NbReS₂Se₂ (P6̄m2); PBE+D3(BJ); volume 19 Å³/atom